DFT results

Task: estimate the hybrid DFT (HSE06) result for AuAgS4 (space group P2/c) (+2% biaxial strain in the (001) plane).
Answer: calculated smallest direct gap 1.679 eV, energy relative to the unstrained cell 2.818 meV/atom and mean in-plane stress, positive in tension 1.109 GPa